Computed values

1. Mg2IrGa [No. 194]: DFT-r2SCAN optical absorption per unit volume of a small spherical particle in water between 400 and 700 nm 20 μm²/μm³, optical absorption per unit volume of a small spherical particle in water between 700 and 1350 nm 9.8 μm²/μm³
2. Sc3Se4 [No. 12]: DFT-r2SCAN optical absorption per unit volume of a small spherical particle in water between 400 and 700 nm 5.2 μm²/μm³, optical absorption per unit volume of a small spherical particle in water between 700 and 1350 nm 13 μm²/μm³
3. Hf2Al6Si [No. 12]: DFT-r2SCAN optical absorption per unit volume of a small spherical particle in water between 400 and 700 nm 9.5 μm²/μm³, optical absorption per unit volume of a small spherical particle in water between 700 and 1350 nm 3.3 μm²/μm³
4. Sn2BiSb2 [No. 166]: r²SCAN+rVV10 optical absorption per unit volume of a small spherical particle in water between 400 and 700 nm 3.9 μm²/μm³, optical absorption per unit volume of a small spherical particle in water between 700 and 1350 nm 0.93 μm²/μm³
5. Ca5Au6Zn [No. 71]: DFT-r2SCAN optical absorption per unit volume of a small spherical particle in water between 400 and 700 nm 31 μm²/μm³, optical absorption per unit volume of a small spherical particle in water between 700 and 1350 nm 5.3 μm²/μm³
6. Ti3Mo3Sb2 [No. 155]: DFT-r2SCAN optical absorption per unit volume of a small spherical particle in water between 400 and 700 nm 9.7 μm²/μm³, optical absorption per unit volume of a small spherical particle in water between 700 and 1350 nm 3.2 μm²/μm³
7. Pt3Rh2Se10 [No. 164]: r²SCAN+rVV10 optical absorption per unit volume of a small spherical particle in water between 400 and 700 nm 13 μm²/μm³, optical absorption per unit volume of a small spherical particle in water between 700 and 1350 nm 5.0 μm²/μm³
8. Pd2Pt9Zn [P4/mmm]: DFT-r2SCAN optical absorption per unit volume of a small spherical particle in water between 400 and 700 nm 13 μm²/μm³, optical absorption per unit volume of a small spherical particle in water between 700 and 1350 nm 2.1 μm²/μm³